ωB97M-V/SMD//B3LYP-D4 run on second intermediate in the aqueous cleavage of the Mo-N bond of MoO2(OH)-NHMoO2OH (a cluster model of the oxidised surface of a nitride of Mo) by HO2⁻ (keeping its O-O bond), 3 further explicit waters, etchant at 1 mol/L, a path on which the metal first binds the new group; at this point: with the bond whole and a new group other than water on the metal finished: bond order (Wiberg) of the Mo–N linkage to the departing fragment = 0.53, partial charge on the central Mo from IAO population analysis = 1.84 e, IAO charge on the leaving N = -0.93 e